Calculated properties

Within HISS, a Si vacancy in tetragonal zirconium silicate (I41/amd) (total magnetic moment 1 μB for q = -1 and 0 μB for q = -2, metastable configuration at q = -1) (remark: one charge is never the lowest (negative U); such values missed their lab check) is found to have an emission FWHM at 0 K for electron capture in charge state -1 of 0.53 eV and a full width at half maximum of the emission band at 0 K for hole capture at charge -2 of 0.62 eV.
Within HISS, Ge on Si's site next to Se on Si's site in diamond cubic Si (Fd-3m) (net spin 0 μB at charge +2 and 1 μB at charge +1) (remark: such values missed their lab check) is found to have an emission FWHM at 0 K for electron capture in charge state +2 of 0.06 eV and a full width at half maximum of the emission band at 0 K for hole capture at charge +1 of 0.07 eV.
Within r2SCAN, a substitutional Mo impurity at the Ga site in beta-gallium oxide (gallium site having 6 oxygen neighbours, mean distance 2.00 Å, excess of spin-up over spin-down worth 1 μB at charge +2 and 2 μB at charge +1) (remark: such values missed their lab check) is found to have an emission FWHM at 0 K for electron capture in charge state +2 of 0.52 eV.
Within r2SCAN, the N–Ti complex (N(i)–Ti(Hf)) in m-hafnium oxide (total magnetic moment 0 μB for q = -1 and 1 μB for q = -2, metastable configuration at q = -2) (remark: one charge is never the lowest (negative U); one vibration describes it poorly; the host also self-traps holes; such values missed their lab check) is found to have a full width at half maximum of the emission band at 0 K for hole capture at charge -2 of 0.41 eV.
The vacancy–C complex (V(N)–C(Si)) in beta-silicon nitride (on N bonded to 3 Si at 1.74 Å on average, magnetization 1 μB per cell at charge -2 and 0 μB per cell at charge -3, not the lowest-energy form at charge -2) was studied in r2SCAN (remark: it has rearranged away from the named sites; the same atoms are lower as another defect; such values missed their lab check), where its emission FWHM at 0 K for electron capture in charge state -2 equals 0.52 eV and its full width at half maximum of the emission band at 0 K for hole capture at charge -3 equals 0.64 eV.
The vacancy–Ca complex (V(N)–Ca(Al)) in wurtzite aluminum nitride (P63mc) (total magnetic moment 1 μB for q = -1 and 0 μB for q = -2) was studied in HISS (remark: a lower electronic state was found; such values missed their lab check), where its full width at half maximum of the emission band at 0 K for hole capture at charge -2 equals 0.55 eV.
The vacancy–N complex (V(In)–N(O)) in cubic indium oxide (indium site having 6 oxygen neighbours, mean distance 2.19 Å, excess of spin-up over spin-down worth 0 μB at charge +2 and 1 μB at charge +1) was studied in HSE06 (remark: it has rearranged away from the named sites; one charge is never the lowest (negative U); the host also self-traps holes; such values missed their lab check), where its full width at half maximum of the emission band at 0 K for hole capture at charge +1 equals 0.56 eV.
Within HSE06, Be on Ga's site next to a vacancy of As in zinc-blende GaAs (F-43m) (net spin 0 μB at charge +2 and 1 μB at charge +1) (remark: one charge is never the lowest (negative U); such values missed their lab check) is found to have an emission FWHM at 0 K for electron capture in charge state +2 of 0.12 eV.
Within r2SCAN, a Ru interstitial in 4H-silicon carbide (total magnetic moment 1 μB for q = +1 and 0 μB for q = 0, metastable configuration at q = +1) (remark: one charge is never the lowest (negative U); such values missed their lab check) is found to have an emission FWHM at 0 K for electron capture in charge state +1 of 0.39 eV and a full width at half maximum of the emission band at 0 K for hole capture at charge 0 of 0.35 eV.
A N interstitial in HZO (Pc) (total magnetic moment 0 μB for q = +5 and 1 μB for q = +4, metastable configuration at q = +5) was studied in HISS (remark: a lower electronic state was found; one charge is never the lowest (negative U); an unsure charge correction; a lower structure may be missing; such values missed their lab check), where its emission FWHM at 0 K for electron capture in charge state +5 equals 0.53 eV.
Within DD-r²SCAN, the vacancy–Y complex (V(O)–Y(Al)) in alpha-alumina (R-3c) (total magnetic moment 0 μB for q = +2 and 1 μB for q = +1, metastable configuration at q = +1) (remark: such values missed their lab check) is found to have an emission FWHM at 0 K for electron capture in charge state +2 of 0.76 eV and a full width at half maximum of the emission band at 0 K for hole capture at charge +1 of 0.78 eV.
The Zn–Be complex (Zn(Ga)–Be(Ga)) in wurtzite gallium nitride (total magnetic moment 1 μB for q = -1 and 0 μB for q = -2) was studied in HISS (remark: the pair isn't bound at some charges; such values missed their lab check), where its emission FWHM at 0 K for electron capture in charge state -1 equals 0.49 eV and its full width at half maximum of the emission band at 0 K for hole capture at charge -2 equals 0.36 eV.
La on Hf's site in HfSiO4 (I41/amd) (net spin 2 μB at charge +1 and 1 μB at charge 0) was studied in DD-r²SCAN (remark: such values missed their lab check), where its emission FWHM at 0 K for electron capture in charge state +1 equals 0.64 eV.
A substitutional Nb impurity in cubic carbon (Fd-3m) (total magnetic moment 1 μB for q = 0 and 2 μB for q = -1) was studied in DD-r²SCAN (remark: such values missed their lab check), where its emission FWHM at 0 K for electron capture in charge state 0 equals 0.16 eV and its full width at half maximum of the emission band at 0 K for hole capture at charge -1 equals 0.14 eV.
A substitutional Ti impurity at the Mg site in periclase (magnesium oxide) (total magnetic moment 0 μB for q = +2 and 1 μB for q = +1) was studied in DD-r²SCAN (remark: such values missed their lab check), where its full width at half maximum of the emission band at 0 K for hole capture at charge +1 equals 0.77 eV.
Cr on In's site in zinc-blende InP (F-43m) (net spin 3 μB at charge 0 and 4 μB at charge -1) was studied in HSE06 (remark: such values missed their lab check), where its emission FWHM at 0 K for electron capture in charge state 0 equals 0.14 eV and its full width at half maximum of the emission band at 0 K for hole capture at charge -1 equals 0.14 eV.
Within DD-r²SCAN, a S vacancy in sphalerite (zinc sulfide) (total magnetic moment 1 μB for q = -1 and 0 μB for q = -2) (remark: such values missed their lab check) is found to have a full width at half maximum of the emission band at 0 K for hole capture at charge -2 of 0.26 eV.
Within HISS, the vacancy–Hf complex (V(Ga)–Hf(In)) in monoclinic IGZO (P2/m) (with an ordered cation distribution, In sublattice site surrounded by 6 O at 2.19 Å on average, net spin moment 2 μB when the charge is 0 and 1 μB when it is -1) (remark: one charge is never the lowest (negative U); such values missed their lab check) is found to have an emission FWHM at 0 K for electron capture in charge state 0 of 0.52 eV.
Within r2SCAN, Ni on B's site in BN (F-43m) (net spin 2 μB at charge +1 and 3 μB at charge 0) (remark: such values missed their lab check) is found to have an emission FWHM at 0 K for electron capture in charge state +1 of 0.47 eV.
A substitutional Rh impurity at the Ti site in antiferrodistortive strontium titanate (total magnetic moment 3 μB for q = +2 and 2 μB for q = +1) was studied in HISS (remark: depends on the cell's size; may include a distortion of the host itself; such values missed their lab check), where its emission FWHM at 0 K for electron capture in charge state +2 equals 0.55 eV.
Within HSE06, a substitutional C impurity at the O site in A-type lanthanum oxide (total magnetic moment 1 μB for q = +1 and 2 μB for q = 0, metastable configuration at q = 0) (remark: one charge is never the lowest (negative U); the host also self-traps holes; such values missed their lab check) is found to have a full width at half maximum of the emission band at 0 K for hole capture at charge 0 of 0.44 eV.
A substitutional N impurity at the O site in cubic yttrium oxide (total magnetic moment 1 μB for q = +4 and 2 μB for q = +3, metastable configuration at q = +3) was studied in DD-r²SCAN (remark: it has rearranged away from the named sites; one charge is never the lowest (negative U); the host also self-traps holes; such values missed their lab check), where its full width at half maximum of the emission band at 0 K for hole capture at charge +3 equals 0.50 eV.
Within HISS, a substitutional As impurity at the O site in monoclinic zirconia (oxygen site having 3 zirconium neighbours, mean distance 2.09 Å, excess of spin-up over spin-down worth 1 μB at charge 0 and 0 μB at charge -1) (remark: it has rearranged away from the named sites; one charge is never the lowest (negative U); such values missed their lab check) is found to have an emission FWHM at 0 K for electron capture in charge state 0 of 0.51 eV.
A Ge vacancy in rutile germanium dioxide (total magnetic moment 1 μB for q = -3 and 0 μB for q = -4) was studied in HISS (remark: such values missed their lab check), where its full width at half maximum of the emission band at 0 K for hole capture at charge -4 equals 0.62 eV.
Within HSE06, a substitutional N impurity at the O site in bixbyite scandium oxide (total magnetic moment 1 μB for q = +4 and 2 μB for q = +3, metastable configuration at q = +3) (remark: it has rearranged away from the named sites; one charge is never the lowest (negative U); a lower electronic state was found; such values missed their lab check) is found to have an emission FWHM at 0 K for electron capture in charge state +4 of 0.54 eV and a full width at half maximum of the emission band at 0 K for hole capture at charge +3 of 0.57 eV.
A substitutional Co impurity at the Ti site in anatase titanium dioxide (I41/amd) (total magnetic moment 2 μB for q = +1 and 1 μB for q = 0) was studied in DD-r²SCAN (remark: the same atoms are lower as another defect; a lower electronic state was found; such values missed their lab check), where its emission FWHM at 0 K for electron capture in charge state +1 equals 0.52 eV.